DFT results

The band of the rock of NH2 bonded to Si (mixed with the motion of the slab's own bonds; 3 modes per cell) at the reacting site before the step N-H* + Hf(NEtMe)4 → N-Hf(NEtMe)3* + HNEtMe on α-cristobalite SiO₂(101) surface with 4.9 NH₂/nm² (simulation cell of 1.6 nm²) was studied in rev-vdW-DF2 (remark: such values missed their lab check in r2SCAN+rVV10; one of several forms of this termination), where its intensity-weighted centroid of the harmonic frequencies equals 908 1/cm.